Computed values

r2SCAN+rVV10 predicts that niobium arsenide (001) on top of CaGa2As2(11-20) (remark: this method failed a lab check: work of separation) has an ideal work of separation (W_sep) of 0.67 J/m^2.
r2SCAN with HSE06 band edges gives niobium on the titanium site in HfTiO4 (hafnium titanate) [P-1, No. 2] (at the chemical potential limit most favorable to the defect) a formation energy with the Fermi level at midgap of -0.97 eV.
r2SCAN gives Ba3GdIrO6 [R-3c, No. 167] an EFG V_zz (Ir) of 4.44 ×10²¹ V/m², an Ir quadrupolar asymmetry parameter η_Q of 0.00, a modulus of the iridium nuclear quadrupole coupling e²Qq/h of 87.6 MHz and a highest Ir NQR frequency of 43.8 MHz.
r2SCAN predicts that Mn2HfSe4 [P4122] has a magnetic ordering temperature in the mean-field approximation of 225 K and an asymptotic Curie temperature of -334 K.
r2SCAN with HSE06 band edges predicts that aluminum on the zirconium site in Ca2O8Zr3 [C2/m, No. 12] (2a site (0, 0, 0), most favorable growth conditions for the defect) has a formation energy with the Fermi level at midgap of 0.66 eV.
r2SCAN with HSE06 band edges gives Zr on Hf's site in Hf7ZrO16 [P1] (site 1a at 0.02 0.02 0.5, in the growth that favours it most) (remark: further charges may be stable) a formation energy E_f of the defect with charge 0 for a Fermi level at the top of the valence band of -0.01 eV.
r2SCAN predicts that LaYMn2Si2C [Cm] has a Curie temperature of 513 K and a magnetic ordering temperature in the mean-field approximation of 975 K.
r2SCAN gives AgAu5Al2 [Immm] an Ag quadrupolar asymmetry parameter η_Q of 0.07.
HSE06 + SOC gives holes in the valence band of AlBa2Te4 [P21/m, No. 11] a maximum power factor divided by relaxation time at 900 K of 0.18 ×10¹⁰ W/(m K² s).
HSE06 predicts that tungsten on the germanium site in germanium-oxygen glass (33.3 at.% Ge and 66.7 at.% O) (average over sites) (remark: this method missed its lab check; a learned potential made the glass; often inside a band) has an energy separation from the vertical +1 → 0 level up to the conduction band edge of -0.03 eV.
r2SCAN predicts that Sc6IrSe2 [P-62m] has an EFG V_zz (Ir) of 30.4 ×10²¹ V/m², an Ir quadrupolar asymmetry parameter η_Q of 0.00, a modulus of the iridium nuclear quadrupole coupling e²Qq/h of 599 MHz and a highest Ir NQR frequency of 300 MHz.
r2SCAN predicts that AuIn3PtSc3 [P-6, No. 174] has an EFG V_zz (Au) of 13.2 ×10²¹ V/m², an Au quadrupolar asymmetry parameter η_Q of 0.00, a modulus of the gold nuclear quadrupole coupling e²Qq/h of 174 MHz and a highest Au NQR frequency of 87.1 MHz.